{"compound": "YbAgRuSi2", "space_group": "F222, no. 22", "method": "r²SCAN", "remark": "doubtful", "volumetric mass density [g cm⁻³]": 8.516, "⟨d_NN⟩ [angstrom]": 2.560}
{"compound": "Ni2In2Sb", "space_group": "P-3m1, no. 164", "method": "r2SCAN+rVV10", "computed band-gap energy [eV]": 0.00}
{"compound": "magnesium hexafluorostannate", "space_group": "Fm-3m, no. 225", "method": "PET-MAD-S 1.6+D3(BJ) (machine-learned potential)", "Voigt–Reuss–Hill shear modulus [GPa]": 40.97, "Hill-averaged Young's modulus [GPa]": 105.4, "C11 [GPa]": 202.5, "C12 [GPa]": 22.26, "C44 [GPa]": 22.63, "VRH Poisson's ratio": 0.287}
{"compound": "PdPbCl6", "space_group": "R-3m, no. 166", "method": "GGA-PBEsol", "m_e* [m₀]": 0.35}
{"compound": "Zr4TiZn", "space_group": "P4/mmm, no. 123", "method": "PBEsol+DMFT", "max. long-lived d moment (PM state) [μB]": 0.230, "largest instantaneous d-shell moment m_inst [μB]": 1.663, "mass enhancement factor": 1.056}
{"compound": "BaAg2GaS4", "space_group": "I-42m, no. 121", "method": "GGA-PBEsol", "E_f [eV per atom]": -0.85}
{"compound": "Co3NiMn4", "space_group": "Im-3m", "method": "MACE-MPA-0 (machine-learned potential)", "average volume per atom [A^3/atom]": 12.1}
{"compound": "Ba2Zn2AsSbF2", "space_group": "P4mm, no. 99", "method": "r2SCANh", "average volume per atom [A^3/atom]": 22.8}